Mg4Au3 (R-3m) | r²SCAN | reflectance at a wavelength of 450 nm: 75 % | reflectance at a wavelength of 550 nm: 73 % | reflectance at a wavelength of 633 nm: 72 % | reflectance at a wavelength of 650 nm: 73 %
ScCl (R-3m) | r2SCAN+rVV10 | reflectance at a wavelength of 450 nm: 25 % | reflectance at a wavelength of 550 nm: 34 % | reflectance at a wavelength of 633 nm: 31 % | reflectance at a wavelength of 650 nm: 31 %
V4Mn3Ir (Pmmm) | r²SCAN | reflectance at a wavelength of 450 nm: 50 % | reflectance at a wavelength of 550 nm: 50 % | reflectance at a wavelength of 633 nm: 54 % | reflectance at a wavelength of 650 nm: 55 %
PdInSn3 (C2/m) | r²SCAN | reflectance at a wavelength of 450 nm: 73 % | reflectance at a wavelength of 550 nm: 73 % | reflectance at a wavelength of 633 nm: 74 % | reflectance at a wavelength of 650 nm: 74 %
TiPd2Cu (P4/mmm) | r²SCAN | reflectance at a wavelength of 450 nm: 55 % | reflectance at a wavelength of 550 nm: 51 % | reflectance at a wavelength of 633 nm: 56 % | reflectance at a wavelength of 650 nm: 57 %
In3Sn (Fm-3m) | r²SCAN | reflectance at a wavelength of 450 nm: 91 % | reflectance at a wavelength of 550 nm: 90 % | reflectance at a wavelength of 633 nm: 89 % | reflectance at a wavelength of 650 nm: 88 %
Hf2V3Si4 (P21/c) | r²SCAN | reflectance at a wavelength of 450 nm: 45 % | reflectance at a wavelength of 550 nm: 48 % | reflectance at a wavelength of 633 nm: 50 % | reflectance at a wavelength of 650 nm: 51 %
Zr3Ti (P6_3/mmc) | r²SCAN | reflectance at a wavelength of 450 nm: 61 % | reflectance at a wavelength of 550 nm: 65 % | reflectance at a wavelength of 633 nm: 62 % | reflectance at a wavelength of 650 nm: 62 %
Ba3Y3ScSe8 (R-3m) | r2SCAN+rVV10 | reflectance at a wavelength of 450 nm: 18 % | reflectance at a wavelength of 550 nm: 13 % | reflectance at a wavelength of 633 nm: 11 % | reflectance at a wavelength of 650 nm: 10 %
ZrPdAu4 (C2/m) | r²SCAN | reflectance at a wavelength of 450 nm: 49 % | reflectance at a wavelength of 550 nm: 49 % | reflectance at a wavelength of 633 nm: 53 % | reflectance at a wavelength of 650 nm: 54 %
Pd6AuZn (C2/m) | r²SCAN | reflectance at a wavelength of 450 nm: 57 % | reflectance at a wavelength of 550 nm: 63 % | reflectance at a wavelength of 633 nm: 66 % | reflectance at a wavelength of 650 nm: 67 %
La2Ni5Si3 (Ibam) | r²SCAN | reflectance at a wavelength of 450 nm: 44 % | reflectance at a wavelength of 550 nm: 50 % | reflectance at a wavelength of 633 nm: 56 % | reflectance at a wavelength of 650 nm: 56 %